Calculated properties

Crystal & Space group & System & Theory & Remark & Result \\
\hline
TlY$_2$CsSe$_4$ & P$\bar{6}$m2 & under uniaxial strain of +1% in the [0001] direction, other dimensions fixed & PET-MAD-S 1.6 (machine-learned potential) & - & energy relative to the unstrained cell 0.668 meV/atom; uniaxial stress, positive in tension 0.683 GPa \\
BN & F-43m & +4.5% shear strain between [110] and [001] & SCAN+rVV10 & - & energy relative to the unstrained cell 17.37 meV/atom; shear stress 21.14 GPa \\
MgC$_2$ & P4$_2$/mnm & under biaxial strain of +0.5% in the (001) plane & PBEsol & - & energy relative to the unstrained cell 0.430 meV/atom; mean in-plane stress, positive in tension 1.139 GPa \\
SrPd2In & P63/mmc & +0.5% uniaxial strain along [11-20] & PET-OMat-S (machine-learned potential) & - & energy relative to the unstrained cell 0.154 meV/atom; uniaxial stress, positive in tension 0.399 GPa \\
RbCsGeCl$_4$ & I4mm & -1% uniaxial strain parallel to [110] & r2SCAN & - & energy relative to the unstrained cell 0.263 meV/atom; uniaxial stress, positive in tension -0.259 GPa \\
Ca$_3$SrTe$_2$S$_2$ & Cmmm & (001) plane strained biaxially by +1.5%, remaining dimensions unchanged & r2SCAN & - & energy relative to the unstrained cell 4.370 meV/atom; mean in-plane stress, positive in tension 1.547 GPa \\
gupeiite (Fe$_3$Si) & - & under uniaxial strain of -3.6% in the [110] direction, other dimensions fixed & rMS-RPBEl & doubtful & energy relative to the unstrained cell 20.85 meV/atom \\
monoclinic GaTe & - & +4.5% uniaxial strain parallel to [010] & PET-OMat-S+D3(BJ) (machine-learned potential) & - & energy relative to the unstrained cell 10.14 meV/atom; uniaxial stress, positive in tension 2.354 GPa \\
galena (PbS) & - & +0.5% uniaxial strain parallel to [110] & LDA & - & energy relative to the unstrained cell 0.108 meV/atom; uniaxial stress, positive in tension 0.309 GPa \\
B$_4$PAsSb$_2$ & Amm2 & under biaxial strain of +1.5% in the (010) plane & PBEsol & - & energy relative to the unstrained cell 6.438 meV/atom; mean in-plane stress, positive in tension 4.506 GPa \\
Ca$_3$As$_2$P & P$\bar{6}$2m & +1.5% uniaxial strain parallel to [0001] & SevenNet-0 (machine-learned potential) & - & energy relative to the unstrained cell 0.962 meV/atom; uniaxial stress, positive in tension 0.779 GPa \\
TiSnO4 & I-4m2 & +4.5% biaxial strain in the (001) plane, other dimensions held & PET-OMAD-S+D3(BJ) (machine-learned potential) & - & energy relative to the unstrained cell 57.77 meV/atom; mean in-plane stress, positive in tension 14.49 GPa \\